DFT results

wurtzite-type ZnO containing Ti at 4.17% of cation sites and charge-balancing cation vacancies at 4.17% of cation sites, 0 GPa, one Zn44Ti2O48 quasirandom supercell, lowest of the unconstrained ferroelectric switching paths found, 48 formula units; r²SCAN+rVV10; transition-state cell volume normalized per cation site: 23.91 Å3; c/a ratio in the transition-state geometry: 1.598; computed band gap Eg (at the transition state): 1.4 eV
Hf0.5Zr0.5O2:Be (Pca2₁, 3.12% cation-site substitution, 1.56% of O sites vacant for charge balance), (001) film, biaxial strain ε = -2%, one Zr16Hf15BeO63 quasirandom cell, lowest-lying unconstrained +P to −P path found, 32 f.u.; r²SCAN+rVV10; transition-state cell volume normalized per cation site: 32.59 Å3; computed band gap Eg (at the transition state): 4.3 eV
wurtzite ZnS with Ca on 16.7% of the cation sites, stress-free, one quasi-random Zn40Ca8S48 cell, uniform polarization reversal through the layered hexagonal structure; r²SCAN+rVV10; transition-state cell volume normalized per cation site: 41.20 Å3; c/a ratio in the transition-state geometry: 1.412; computed band gap Eg (at the transition state): 1.9 eV
wurtzite GaN with Sr on 8.33% of the cation sites and Hf on 8.33% of the cation sites, stress-free, one quasi-random Ga40Sr4Hf4N48 cell; r²SCAN+rVV10; cell volume normalized per cation site: 24.44 Å3; ratio of the c to the a lattice parameter: 1.604; mean u parameter: 0.3811
GaN (wurtzite), Lu content 33.3% of cation sites, film orientation (0001), biaxial strain +3%, one Ga32Lu16N48 SQS, switching path: uniform, via layered hexagonal; r²SCAN+rVV10; transition-state cell volume normalized per cation site: 24.70 Å3; c/a ratio in the transition-state geometry: 1.379; computed band gap Eg (at the transition state): 1.6 eV
polar orthorhombic (Pca21) Hf0.5Zr0.5O2 with Sc on 12.5% of the cation sites and compensating vacancies on 3.12% of the O sites, (001) film at -2% biaxial strain, one quasi-random Hf14Zr14Sc4O62 cell, uniform polarization reversal with oxygen crossing the cation planes, through Pbcm; r²SCAN+rVV10 (remark: the polar phase is strongly distorted); transition-state cell volume normalized per cation site: 32.51 Å3; computed band gap Eg (at the transition state): 3.6 eV
tetragonal (P42/nmc) ZrO2 with 12.5% Al on the cation sublattice and 3.12% compensating vacancies on the O sublattice, the dopants clustered on neighbouring sites, Zr28Al4O62 supercell, zero stress; r²SCAN+rVV10; cell volume normalized per cation site: 33.17 Å3
indium-doped, cation-deficient Zn0.67Mg0.33O, hexagonal BN-like polymorph with planarity enforced, 4.17% dopant and 2.08% compensating vacancies on cation sites, relaxed lattice parameters and positions (zero stress), one Zn29Mg16In2O48 SQS, no configurational averaging; r²SCAN+rVV10; cell volume normalized per cation site: 22.46 Å3; ratio of the c to the a lattice parameter: 1.255
polar Pca2₁ phase of Hf0.5Zr0.5O2 with 3.12 cat.% Sr and 3.12 cat.% W, zero external stress, single Hf15Zr15SrWO64 SQS cell, concerted ferroelectric switching via tetragonal geometry; r²SCAN+rVV10; transition-state cell volume normalized per cation site: 34.03 Å3; computed band gap Eg (at the transition state): 3.3 eV
Hf0.5Zr0.5O2:Ga (Pca2₁, 12.5% cation-site substitution, 3.12% of O sites vacant for charge balance), (111) film, biaxial strain ε = +2%, one Hf14Zr14Ga4O62 quasirandom cell, lowest-lying unconstrained +P to −P path found, 32 f.u.; r²SCAN+rVV10 (remark: the polar phase is strongly distorted); transition-state cell volume normalized per cation site: 33.51 Å3; computed band gap Eg (at the transition state): 4.2 eV
Sc+V co-substituted HfO2 with the tetragonal P42/nmc structure (cation-site fractions: 6.25% Sc, 6.25% V), relaxed lattice parameters and positions (zero stress), one Hf28Sc2V2O64 SQS, no configurational averaging; r²SCAN+rVV10 (remark: the tetragonal cell is distorted, and is tetragonal only on average); cell volume normalized per cation site: 32.99 Å3
wurtzite AlN with B on 4.17% of the cation sites and Y on 4.17% of the cation sites, stress-free, one quasi-random Al44B2Y2N48 cell, lowest unconstrained path found for polarization reversal in 48 formula units; r²SCAN+rVV10; transition-state cell volume normalized per cation site: 21.28 Å3; c/a ratio in the transition-state geometry: 1.596; computed band gap Eg (at the transition state): 4.1 eV
HfO2:Lu (Pca2₁, 6.25% cation-site substitution, 1.56% of O sites vacant for charge balance), uniform switching through the tetragonal structure, (001) film, ε_biax = 0%, one quasirandom Hf30Lu2O63 cell; r²SCAN+rVV10; transition-state cell volume normalized per cation site: 33.36 Å3; computed band gap Eg (at the transition state): 4.3 eV
polar Pca2₁ phase of Hf0.5Zr0.5O2 with 12.5 cat.% La and 6.25 cat.% Mo, zero external stress, single Hf13Zr13La4Mo2O64 SQS cell, concerted ferroelectric switching via tetragonal geometry; r²SCAN+rVV10; transition-state cell volume normalized per cation site: 35.41 Å3; computed band gap Eg (at the transition state): 2.3 eV
HfO2:Ho (Pca2₁, 12.5% cation-site substitution, 3.12% of O sites vacant for charge balance), unstressed, a single quasi-random Hf28Ho4O62 supercell, uniform P reversal in which polar and spacer layers trade places; r²SCAN+rVV10 (remark: 4f levels left out); transition-state cell volume normalized per cation site: 33.86 Å3; computed band gap Eg (at the transition state): 4.4 eV
Hf0.5Zr0.5O2:Ba (Pca2₁, 3.12% cation-site substitution, 1.56% of O sites vacant for charge balance), (001) film, +3% biaxial strain, Zr16Hf15BaO63 SQS cell, homogeneous polarization switching via Pbcm with O crossing the cation planes; r²SCAN+rVV10; transition-state cell volume normalized per cation site: 34.07 Å3; computed band gap Eg (at the transition state): 3.4 eV